Simulation summary

formula & symmetry & theory & result \\
\hline
MgAlGaO4 & Cmc2_1 & HSE06 & mean distance from Ga to its 6 nearest neighbours 1.992 Å \\
AlGa11 & Cm & r2SCAN & mean distance from Ga to its 6 nearest neighbours 2.629 Å; mean distance from Al to its 6 nearest neighbours 2.612 Å \\